Calculated properties

At the ωB97M-V//ωB97X-D3(BJ) level, gaseous Cu(allyl) (name: (allyl)copper) shows a Cu 4s component of the MO hosting the attached electron after geometry relaxation of the anion of 60 %, a C 2p component of the MO hosting the attached electron after geometry relaxation of the anion of 16 %, a Cu 3d component of the MO hosting the attached electron after geometry relaxation of the anion of 4 %, a fraction of the excess-electron orbital not spanned by the occupied free-atom shells at the anion equilibrium geometry of 16 % and a root-mean-square (RMS) radius of the orbital occupied by the extra electron in the geometry-optimized anion of 2.7 Å.